Calculated properties

crystal & method & remark & formation energy when neutral (from bcc W and solid Se) [eV] & ΔE_f, neutral charge state, W-rich conditions [eV] & ΔE_f, neutral charge state, Se-rich conditions [eV] \\
\hline
W substituting for Se in an isolated 2H-WSe₂ monolayer biaxially stretched by 4% & HSE06 & not checked against measurements & 6.01 & 5.10 & 7.81 \\